1. KCa(CO<sub>3</sub>)<sub>2</sub> (No. 15): DFT (r2SCAN) states at the Fermi level per eV per atom of its element (Ca 3d) 0.063, states at the Fermi level per eV per atom of its element (C 2p) 0.002, states at the Fermi level per eV per atom of its element (O 2p) 0.55
2. La<sub>8</sub>InAl<sub>2</sub> (No. 71): DFT (r2SCAN) states at the Fermi level per eV per atom of its element (La 5d) 1.01, states at the Fermi level per eV per atom of its element (La 4f) 0.12, states at the Fermi level per eV per atom of its element (In 5s) 0.027, states at the Fermi level per eV per atom of its element (In 5p) 0.47, states at the Fermi level per eV per atom of its element (Al 3p) 0.37
3. NiRh<sub>3</sub>Ga (No. 63): DFT (r2SCAN) states at the Fermi level per eV per atom of its element (Ni 3d) 0.83, states at the Fermi level per eV per atom of its element (Rh 4d) 1.22, states at the Fermi level per eV per atom of its element (Ga 4s) 0.039, states at the Fermi level per eV per atom of its element (Ga 4p) 0.14
4. MgHfAgAu (No. 216): DFT (r2SCAN) states at the Fermi level per eV per atom of its element (Hf 5d) 1.08, states at the Fermi level per eV per atom of its element (Ag 4d) 0.077, states at the Fermi level per eV per atom of its element (Au 5d) 0.090
5. YCo2Al10 (Cmcm): DFT (r2SCAN) states at the Fermi level per eV per atom of its element (Y 4d) 0.67, states at the Fermi level per eV per atom of its element (Co 3d) 0.49, states at the Fermi level per eV per atom of its element (Al 3p) 0.17
6. CeNiRhSi2 (P4/nmm): DFT (r2SCAN) states at the Fermi level per eV per atom of its element (Ce 5d) 0.43, states at the Fermi level per eV per atom of its element (Ce 4f) 1.23, states at the Fermi level per eV per atom of its element (Ni 3d) 0.26, states at the Fermi level per eV per atom of its element (Rh 4d) 0.18, states at the Fermi level per eV per atom of its element (Si 3p) 0.18
7. Sr<sub>3</sub>Cu<sub>4</sub>Sb<sub>4</sub> (No. 71): DFT (r2SCAN) states at the Fermi level per eV per atom of its element (Sr 4d) 0.11, states at the Fermi level per eV per atom of its element (Cu 3d) 0.061, states at the Fermi level per eV per atom of its element (Sb 5s) 0.011, states at the Fermi level per eV per atom of its element (Sb 5p) 0.21
8. WFe<sub>5</sub> (No. 123): DFT (r2SCAN) states at the Fermi level per eV per atom of its element (W 5d) 0.79, states at the Fermi level per eV per atom of its element (Fe 3d) 0.52